Computed values

Formula	Symmetry	System	Method	Remark	Result
TiZrWSe$_{6}$	Cm	-	r2SCAN+rVV10	-	average DOS within approximately ±0.2 eV of the Fermi level 0.493 states/eV per atom
ZrAu5Ag2	I4/mmm	-	LDA (VWN)	-	average DOS within approximately ±0.2 eV of the Fermi level 0.350 states/eV per atom
Ga$_{6}$PdBa	P4/mmm	+1% biaxial strain parallel to (001)	TM	doubtful	average DOS within approximately ±0.2 eV of the Fermi level 0.372 states/eV per atom
AlWMo$_{4}$	C2/m	-	DFT (LDA)	-	average DOS within approximately ±0.2 eV of the Fermi level 0.574 states/eV per atom
Ru$_{5}$Ir	Cmmm	-2% biaxial strain parallel to (001)	DFT (LDA)	-	average DOS within approximately ±0.2 eV of the Fermi level 0.981 states/eV per atom
MoNbSe$_{4}$	R3m	at p = 1.5 GPa	rev-vdW-DF2	-	average DOS within approximately ±0.2 eV of the Fermi level 0.464 states/eV per atom
AlCu$_{2}$Nb	P4/mmm	-	DFT (PBEsol)	-	average DOS within approximately ±0.2 eV of the Fermi level 0.627 states/eV per atom; mean magnitude of the group velocity on the Fermi surface 4.908 10⁵ m/s; G$_{VRH}$ 62.54 GPa; polycrystalline Young's modulus (Hill) 166.1 GPa; elastic modulus C$_{11}$ 197.7 GPa; elastic modulus C$_{12}$ 148.8 GPa
YCoC	P42/mmc	-	r2SCAN+rVV10	-	average DOS within approximately ±0.2 eV of the Fermi level 0.451 states/eV per atom; spin polarization near the Fermi level -21.80 %; maximum site-projected spin moment 1.224 μB
AlSb	Cmcm	-	hybrid DFT (HSE06)	-	average DOS within approximately ±0.2 eV of the Fermi level 0.288 states/eV per atom; mean magnitude of the group velocity on the Fermi surface 8.877 10⁵ m/s
TiTa2Mo	P4/mmm	-	DFT (PBEsol)	-	average DOS within approximately ±0.2 eV of the Fermi level 1.358 states/eV per atom; mean magnitude of the group velocity on the Fermi surface 3.939 10⁵ m/s; G$_{VRH}$ 37.07 GPa; polycrystalline Young's modulus (Hill) 104.3 GPa; ΔE relative to Immm 10.98 meV per atom; Poisson's ratio from the Hill-averaged bulk and shear moduli 0.407
L21 AlCo$_{2}$Mn	-	-	PBEsol+SOC	-	average DOS within approximately ±0.2 eV of the Fermi level 0.550 states/eV per atom; maximum site-projected spin moment 2.623 μB; maximum magnitude of the site-projected orbital moment 0.016 μB
Ta6C	P-31m	-	DFT (PBEsol)	-	average DOS within approximately ±0.2 eV of the Fermi level 0.831 states/eV per atom